Simulation summary

4H-SiC [P63mc], (Al_{Si}–P_{Si}) defect complex, ground-state structure at each charge state q | r²SCAN (remark: not checked against measurements) | relaxation volume (charge 0) 0.9 Å³ | slope of the formation energy with tensile biaxial strain in the (001) plane (charge 0) -32 meV/% | slope of the formation energy with tensile strain under uniaxial stress along [100] (charge 0, minimum over orientations) -20 meV/% | slope of the formation energy with tensile strain under uniaxial stress along [100] (charge 0, maximum over orientations) -9 meV/%